Simulation summary

Task: estimate the r2SCAN meta-GGA result for an In atom (bonded to 6 O; 2.99 Å from the defect) at interstitial H (charge -1; as a hydroxyl; nearest metals Zn at 2.4 Å, In at 2.6 Å, In at 3.0 Å, Ga at 3.2 Å and Ga at 3.2 Å) in amorphous InGaZnO₄ with a low mass density of 5.24 g cm⁻³ (remark: such values missed their lab check, which had only other elements; a learned potential made the glass; metals trap two of the electrons, and in HSE06 such forms are almost never as stable as charge +1; includes a lasting rearrangement of the glass).
Answer: QCC C_Q for In-115 -307 MHz and quadrupolar asymmetry 0.87